DFT results

formula	system	functional	remark	result
interstitial O in amorphous In-Ga-Zn oxide (In:Ga:Zn = 1:1:2)	charge -2, as an oxide ion, with O bonded to Ga at 1.96 Å, Ga at 1.97 Å, Zn at 2.01 Å, Zn at 2.23 Å	r²SCAN	a learned potential made the glass	highest defect-mode frequency in the harmonic, fixed-host approximation 552 cm-1; Bader charge on that O atom -1.33 e
fluorine incorporated in place of oxygen in an amorphous Ga-Zn-O network (Ga-to-Zn ratio of 1 to 2)	charge -1, as a fluoride ion, with two electrons trapped near it, with F bonded to Zn at 1.92 Å, Zn at 2.25 Å	r²SCAN	a learned potential made the glass; the ion has left its site, so it's more like an interstitial near a neutral vacancy	highest defect-mode frequency in the harmonic, fixed-host approximation 416 cm-1; Bader charge on that F atom -0.81 e
interstitial fluorine in amorphous gallium zinc oxide (Ga:Zn = 2:1)	fluoride-type F with nearest neighbors Ga and Zn at 1.92 and 2.09 Å, defect in the -1 state	r²SCAN	a learned potential made the glass	highest defect-mode frequency in the harmonic, fixed-host approximation 384 cm-1; Bader charge on that F atom -0.79 e
single F-for-O substitution in an amorphous oxide with cation composition In:Ga:Zn = 1:3:2	defect charge +1, F in its fluoride (−1) form, bound to In (2.11 Å, 2.16 Å) and Ga (2.31 Å)	r²SCAN	a learned potential made the glass; it settled at another place or with other bonds	highest defect-mode frequency in the harmonic, fixed-host approximation 462 cm-1; Bader charge on that F atom -0.79 e
F on O's site in amorphous Ga-Zn oxide (Ga:Zn = 5:1)	charge -1, as a fluoride ion, with two electrons trapped near it, with F bonded to Ga at 1.81 Å	r²SCAN	a learned potential made the glass	highest defect-mode frequency in the harmonic, fixed-host approximation 519 cm-1; Bader charge on that F atom -0.79 e